DFT results

At the r2SCAN+D3(BJ) level, 1T-HfS₂ shows an energy relative to the Fd-3m structure of -8.96 meV/atom. According to DFT-r2SCAN, tetragonal NaTaO₃ (remark: doubtful: it includes the strain energy of another functional's geometry) has an energy relative to the Fd-3m structure of -101.7 meV/atom. According to DFT-r2SCAN, α-cristobalite SiO₂ has an energy relative to the Fd-3m structure of -13.65 meV/atom. At the DFT-r2SCAN level, tetragonal rutile SnO₂ shows an energy relative to the Fd-3m structure of -269.8 meV/atom.